First-principles data

The band of the Hf-O stretch of OH bonded to Hf (one mode per cell) at the reacting site after the step (O)2HfCl2* + H2O → (O)2HfCl(OH)* + HCl (earlier: HfCl4 binds at O-H and loses Cl as HCl, then the grafted group loses Cl as HCl to another O-H) on amorphous SiO2 with 4.1 OH per nm² (1.5 nm² cell) was studied in rev-vdW-DF2 (remark: one small patch, and a learned potential made the glass; the product may have lower forms), where its mean length of the stretching bonds equals 1.911 Å.